DFT results

Calculations on Fe on N's site in TiN (Fm-3m) with r²SCAN yield a q_Bader(Fe) of -1.34 e, a local magnetic moment on Fe of 0.0 μB, an Ω_rel of 8.5 Å^3 and a shortest Fe-Ti interatomic distance of 2.19 angstrom.

Calculations on Fe_i at the (111) ESF in Si (Fd-3m) (defect charge of 0) with r2SCAN (VASP) yield a Bader partial charge of iron at the most energetically favourable position within or adjacent to the fault of -0.1 e, a distance from Fe to its nearest Si neighbor at the most energetically favorable site within or next to the fault of 2.196 angstrom, a Q_Bader(Fe), far from the fault of 0.2 e, a d_min(Fe–Si) far from the fault of 2.390 angstrom and a relaxation volume far from the fault of 0.3 Å^3.

With r2SCAN+rVV10, we obtain for isolated Fe atom on substrate-free 1H-WSe2 single layer with two side-by-side through-thickness Se divacancies (at its landing site) a QTAIM charge of Fe of 0.31 e, a site-projected moment of Fe (Hirshfeld scheme) of 3.11 μB, a net spin moment of 4 μB, a nearest-neighbor Fe–W distance of 2.50 angstrom and a nearest-neighbor Fe–Se distance of 2.60 angstrom.

Calculations on a Fe atom (in C4FeO4; bonded to 4 C, and to 3 Cu of the surface) of reacted Fe(CO)5 (split into C4FeO4 (on Cu) and CO (on Cu)) on adsorbate-free Cu (111) facet (adsorbed at an areal density of 1.14/nm²) with r2SCAN on r2SCAN+rVV10 geometries (remark: other products may be lower) yield an initial-state Bader charge of Fe (no core hole) of 0.60 e, a Bader charge of Fe with the core hole (hole charge included) of 0.49 e and an adsorbate's uptake of Bader electrons in response to core ionisation (overstates the charge transfer) of 0.91.

With r2SCAN+rVV10, we obtain for single Fe atom on freestanding monolayer 1H-WS2 with an O_S substitutional defect in the upper face (where the adatom comes to rest after approaching the upper face) a QTAIM charge of Fe of 0.62 e, a site-projected moment of Fe (Hirshfeld scheme) of 3.58 μB, a net spin moment of 4 μB, a nearest-neighbor Fe–O distance of 2.07 angstrom, a nearest-neighbor Fe–S distance of 2.32 angstrom and a nearest-neighbor Fe–W distance of 2.70 angstrom.

With r2SCAN+rVV10, we obtain for single Fe atom on freestanding monolayer 1H-MoSe2 with an O_Se substitutional defect in the upper face (adatom site after deposition from below) a QTAIM charge of Fe of 0.58 e, a site-projected moment of Fe (Hirshfeld scheme) of 2.52 μB, a net spin moment of 2 μB, a nearest-neighbor Fe–Se distance of 2.26 angstrom and a nearest-neighbor Fe–Mo distance of 2.59 angstrom.

Calculations on Fe on Al's site at the inversion domain boundary of the type IDB* on (10-10) in AlN (P63mc) (charge 0) with r²SCAN yield a Bader charge on Fe at the site closest to the fault plane of 1.52 e, a nearest-neighbour distance of Fe at the site closest to the fault plane of 1.94 angstrom, a Q_Bader(Fe), far from the fault of 1.53 e, a Fe nearest-neighbour distance far from the fault plane of 1.956 angstrom and a relaxation volume far from the fault of 2.6 Å^3.

Calculations on single Fe atom on freestanding monolayer 1H-TaS2 with an O_S substitutional defect in the upper face (adatom site after deposition from below) with rev-vdW-DF2 yield a QTAIM charge of Fe of 0.59 e, a site-projected moment of Fe (Hirshfeld scheme) of 2.72 μB, a net spin moment of 4.33 μB, a nearest-neighbor Fe–S distance of 2.15 angstrom and a nearest-neighbor Fe–Ta distance of 2.78 angstrom.

With r²SCAN, we obtain for Fe on the Ni site (FeNi) in NiAl (Pm-3m) a q_Bader(Fe) of -2.18 e, a local magnetic moment on Fe of 1.44 μB, an Ω_rel of 0.7 Å^3, a shortest Fe-Al interatomic distance of 2.47 angstrom and a shortest Fe-Ni interatomic distance of 2.88 angstrom.

With r2SCAN+rVV10, we obtain for one Fe atom on free-standing pristine monolayer 1T-PtSe2 (where it lands) a QTAIM charge of Fe of 0.66 e, a nearest-neighbor Fe–Se distance of 2.42 angstrom and a nearest-neighbor Fe–Pt distance of 2.76 angstrom.

With r²SCAN, we obtain for Fe_B at the (111) CTB in BN (F-43m) (rotational twin, charge state 0) a Bader charge on Fe at the site closest to the fault plane of 1.50 e, a nearest-neighbour distance of Fe at the site closest to the fault plane of 1.806 angstrom, a Q_Bader(Fe), far from the fault of 1.25 e, a Fe nearest-neighbour distance far from the fault plane of 1.769 angstrom and a relaxation volume far from the fault of 8.5 Å^3.

With r2SCAN+rVV10, we obtain for one Fe atom on free-standing pristine monolayer 1T-ZrS2 (where it lands) a QTAIM charge of Fe of 0.64 e, a site-projected moment of Fe (Hirshfeld scheme) of 2.65 μB, a net spin moment of 2 μB, a nearest-neighbor Fe–S distance of 2.22 angstrom and a nearest-neighbor Fe–Zr distance of 2.88 angstrom.

With r2SCAN+rVV10, we obtain for Fe single atom + V_S(top) in free-standing 1T-PtS2 monolayer (adatom site after deposition from below) a QTAIM charge of Fe of 1.01 e, a site-projected moment of Fe (Hirshfeld scheme) of 3.41 μB, a net spin moment of 4 μB, a nearest-neighbor Fe–S distance of 2.22 angstrom and a nearest-neighbor Fe–Pt distance of 2.44 angstrom.